First-principles data

formula & system & functional & ground-state Bader charge of Zr [e] & defect-induced change in the Bader charge on zirconium [e] \\
\hline
baddeleyite (zirconium(IV) oxide) & C atom occupying an O lattice site paired with a H interstitial, charge -1, on the O site with 4 Zr at 2.15 to 2.27 Å, atom: Zr with 6 O at 2.04 to 2.34 Å, 1 C at 2.19 Å and 1 H at 2.22 Å, 2.2 Å from the defect & r2SCAN & 2.53 & -0.13 \\